| Crystal | Space group | Theory | Conduction-band density-of-states effective mass [m0] | Electron effective density of states (Nc) at 300 K [cm^-3] | Energy of the next conduction band above the lowest one [eV] | Hole eff. mass [m0] | Density-of-states mass md* for holes [m0] | VB effective density of states at 300 K [cm^-3] |
|---|---|---|---|---|---|---|---|---|
| PbBiO2I | I4mm | DFT-r2SCAN | 0.48 | 8.5e+18 | 2.05 | 1.4 | 8.1 | 5.7e+20 |
| AuO2Sr | C2/m, monoclinic | DFT-r2SCAN | 1.3 | 3.8e+19 | 2.02 | 1.6 | 2.4 | 9.2e+19 |
| Cl6K2LiTb | P21/c, monoclinic | r2SCAN+rVV10 | 9.2 | 7e+20 | 0.00 | 7.3 | 16 | 1.6e+21 |
| As2Au3K3 | R-3m, rhombohedral | r2SCAN+rVV10 | 0.37 | 5.6e+18 | 0.81 | 0.61 | 1.2 | 3.3e+19 |